| formula | symmetry | system | theory | remark | result |
|---|---|---|---|---|---|
| platinum dialuminide (PtAl$_{2}$) | Fm$\bar{3}$m | Zr diffusion by exchange with a vacancy, substitutional on the Al site, paired with V_Al | PBEsol on r2SCAN geometries | not checked against measurements; activation energies built on it missed their lab check | migration energy for three-dimensional diffusion 0.96 eV; energy of the highest solute–vacancy exchange transition state above the lowest-energy solute–vacancy pair 0.60 eV |
| diffusion of the pair of substitutional Cl and a vacancy on Ir sites along the Σ3 (112)[1-10] symmetric tilt grain boundary in CsCl-type IrAl | - | - | RPBE | not checked against measurements; a path might leave an antisite behind; a lower path may exist | migration energy along [11$\bar{1}$] 5.21 eV; lowest-direction migration energy relative to bulk 0.23 eV; migration barrier in the easiest direction minus the bulk's, plus the segregation energy -1.21 eV |
| IrO2 | P42/mnm | Li migration by the vacancy mechanism, on Ir's site, paired with a vacancy of Ir | optB86b-vdW on r2SCAN geometries | not checked against measurements; a structure wasn't relaxed in its final electronic state; activation energies built on it missed their lab check | migration energy along [001] 4.18 eV; upper-bound migration barrier for diffusion in the (110) plane 4.46 eV; upper bound on the 3D migration barrier 4.99 eV |
| diffusion of the pair of substitutional Cl and a vacancy on Si sites along the coincidence interface of C54 TiSi2(001) with Si-terminated 3C-SiC(111) | - | 3:7 commensurate surface cells, twist angle 10.7°, in-plane strains of 1.6% and 1% in SiC, axes chosen so that a < b < c | RPBE | the same calculation in r2SCAN missed its lab check; an idealized interface | migration energy along [110] 2.62 eV; migration barrier in the plane, perpendicular to [110] 2.62 eV; lowest-direction migration energy relative to bulk 1.50 eV; migration barrier in the easiest direction minus the bulk's, plus the segregation energy -1.29 eV |
| dinickel silicide (Ni$_{2}$Si) | Pnma | Cd diffusion by exchange with a vacancy, Ni sublattice, paired with V_Ni, lattice parameters b < a < c | RPBE on r2SCAN geometries | not checked against measurements; activation energies built on it missed their lab check | migration energy along [100] 1.25 eV; upper-bound migration barrier for diffusion in the (001) plane 1.26 eV; upper bound on the 3D migration barrier 1.62 eV; energy of the highest solute–vacancy exchange transition state above the lowest-energy solute–vacancy pair 1.01 eV |
| zirconium (Zr) | P6$_{3}$/mmc | interstitial Li diffusion | optB86b-vdW on r2SCAN geometries | not checked against measurements; activation energies built on it missed their lab check | migration energy along [001] 0.06 eV; migration energy for three-dimensional diffusion 0.29 eV |
| ScAl | Pm$\bar{3}$m | Y diffusion by exchange with a vacancy, substitutional on the Sc site, paired with V_Sc | DFT (r2SCAN) | not checked against measurements; the whole cell distorts, so it may depend on the cell's size; an upper bound; activation energies built on it missed their lab check | migration energy for three-dimensional diffusion 1.68 eV; energy of the highest solute–vacancy exchange transition state above the lowest-energy solute–vacancy pair 1.38 eV |
| cubic yttrium oxide | - | interstitial Sb diffusion, path: the lowest for long-range travel, charge -1 | DFT (r2SCAN) | not checked against measurements | migration energy ΔE$_{m}$ 1.61 eV |
| Nb$_{4}$N$_{3}$ | I4/mmm | Os diffusion by exchange with a vacancy, substitutional on the Nb site, paired with V_Nb | RPBE on r2SCAN geometries | not checked against measurements; activation energies built on it missed their lab check | migration barrier within the (001) plane 3.12 eV; upper bound on the 3D migration barrier 3.83 eV; energy of the highest solute–vacancy exchange transition state above the lowest-energy solute–vacancy pair 2.63 eV |
| TiC | Fm-3m | Na migration by the interstitial mechanism | RPBE on r2SCAN geometries | not checked against measurements | migration energy for three-dimensional diffusion 3.31 eV; transition-state solution energy of Na, highest saddle, vs. elemental bulk Na 10.38 eV; energy cost of the true interstitial over the most stable form, where it replaces a host atom on its site 2.74 eV; migration barrier for purely interstitial diffusion, without occupying a host lattice site 0.69 eV |
| MgO | Fm-3m | Fe migration by the interstitial mechanism, path: the lowest for long-range travel, charge 0 | DFT-PBEsol | not checked against measurements | migration energy ΔE$_{m}$ 0.10 eV |
| zirconium diboride (ZrB$_{2}$) | P6/mmm | interstitial Pt diffusion | RPBE on r2SCAN geometries | not checked against measurements; a lower path may be missing | migration barrier within the (001) plane 4.21 eV; upper bound on the 3D migration barrier 4.25 eV; migration barrier for purely interstitial diffusion, without occupying a host lattice site 0.31 eV |
| NbC | Fm-3m | Ga migration by the interstitial mechanism | PBEsol on r2SCAN geometries | not checked against measurements; the ideal crystal is unstable in this method | migration energy for three-dimensional diffusion 3.09 eV; transition-state solution energy of Ga, highest saddle, vs. elemental bulk Ga 10.29 eV; energy cost of the true interstitial over the most stable form, where it replaces a host atom on its site 0.75 eV; migration barrier for purely interstitial diffusion, without occupying a host lattice site 2.35 eV |
| diffusion of the pair of substitutional Ta and a vacancy on Al sites in bulk L12 Al3Sc | - | - | DFT-PBEsol | not checked against measurements | activation barrier for migration 1.50 eV |
| ZrSiO4 | I41/amd | In migration by the interstitial mechanism, path: the lowest for long-range travel along one line, charge +3 | DFT (r2SCAN) | not checked against measurements | migration energy ΔE$_{m}$ 0.21 eV |
| ZrSi2 | Cmcm | Zn migration by the interstitial mechanism, axes c < a < b | optB86b-vdW on r2SCAN geometries | not checked against measurements | migration barrier within the (010) plane 1.53 eV; upper bound on the 3D migration barrier 4.01 eV; transition-state solution energy of Zn, highest saddle, vs. elemental bulk Zn 3.69 eV |